c-boron nitride, carbon–vacancy defect pair (C_B–Va_B), charge -2, Cs symmetry, atom: the defect's C, with 4 N as neighbours | PBEsol at r2SCAN's lattice | Einstein frequency along the stiffest axis (all other atoms fixed): 1035 cm-1
hexagonal La2O3(0001) with 3.3 HBr nm⁻² adsorbed on the initially clean surface, reaction HBr(g) → HBr(surface, split or whole), A = 1.20 nm² per surface cell | r2SCAN+rVV10 (remark: not checked against measurements; a rebuilt layer, which a real surface needn't reach) | mean energy of reaction for building up this coverage from zero: -2.47 eV | interval-averaged reaction energy (coverage from 1.7/nm² to the current coverage): -2.72 eV